DFT results

- Ti-Rh-Sn compound Ti6RhSn2 in P-62m: r2SCAN mean Bader charge (Ti) 1.00 e, mean Bader charge (Rh) -2.53 e, mean Bader charge (Sn) -1.74 e
- Y-Mg-Al compound YMg2Al2 in I4/mmm: r2SCAN wavelength (dip in reflectance) 480 nm, reflectance (dip in reflectance) 50 %
- Ca4RhP in P4/mmm: r2SCAN (remark: metallic, and in good metals electrons carry most of the heat) bulk over shear modulus 3.63, longitudinal sound speed 4.41 km/s, transverse sound speed 1.98 km/s, mean sound speed 2.23 km/s, Debye temperature 221 K, minimum lattice thermal conductivity 0.51 W/(m K)
- Ca-Rh-Ag compound Ca2RhAg in P4/mmm: r2SCAN nearest neighbours (Ca–Rh) 2.95 Å, nearest neighbours (Ca–Ag) 3.19 Å
- zirconium iridium silicide (Zr4IrSi) in P4/mcc: r2SCAN reflectance (450 nm) 43 %, reflectance (550 nm) 55 %, reflectance (633 nm) 55 %, reflectance (650 nm) 56 %
- strontium niobium oxide (SrNb4O8) in Cm: r2SCAN states at the Fermi level per eV per atom of its element (Sr 4d) 0.063, states at the Fermi level per eV per atom of its element (Nb 4d) 0.40, states at the Fermi level per eV per atom of its element (O 2p) 0.043
- C14H12Cl2Te2 in C2/c: r2SCAN+rVV10 mean electron effective mass 3.00 electron masses
- Sr-Sc-Pd compound SrSc2Pd9 in R-3m: r2SCAN absorption of a small sphere in water (400 to 700 nm) 16 μm²/μm³, absorption of a small sphere in water (700 to 1350 nm) 4.3 μm²/μm³